First-principles data

Task: estimate the PBE result for a (1-20)-oriented surface of triclinic LiCs<sub>4</sub>SiO<sub>4</sub> (space group P-1).
Answer: surface energy per unit area 0.1 J m⁻²